Computed values

r2SCAN predicts that Hf2V3Ru [P63/mmc] has a states at Fermi level with spin-orbit coupling of 0.63 per eV per atom and a cohesive energy with spin-orbit coupling of 5.67 eV/atom. r2SCAN gives Y4HfCo5 [P4/mmm] a states at Fermi level with spin-orbit coupling of 0.41 per eV per atom and a cohesive energy with spin-orbit coupling of 4.70 eV/atom.